Calculated properties

r2SCAN meta-GGA gives a nanosheet of PTeBiSe2 (remark: doubtful) an ionization potential of 4.90 eV.